First-principles data

formula; space group; theory; remark; energy of mixing ΔE_mix (reference states: CaZnPH and CaZnAsH, both in space group P63mc) [meV atom⁻¹]
Ca2Zn2AsPH2; Cm; DFT-HSE06; doubtful: it includes the strain energy of another functional's geometry; 2.104